DFT results

## an O vacancy near the interface of amorphous SiO2 on monolayer MoS2, 1.8 Å into the amorphous SiO2 from interface 1
r²SCAN+rVV10 results
remark: one site in one model; one charge is only metastable; includes a wider rearrangement of the stack; the same calculation in HSE06 missed its lab check
transition level above valence band of monolayer MoS2 (+1/0): -0.51 eV

## V_S + 2F defect close to the a-HfO2/1L-MoS2 interface, 1.5 Å from interface 1 in monolayer MoS2
r²SCAN+rVV10 results
remark: one site in one model; one charge is only metastable; the same calculation in HSE06 missed its lab check
transition level above valence band of monolayer MoS2 (-1/-2): 1.85 eV
transition level above valence band of monolayer MoS2 (-2/-3): 2.24 eV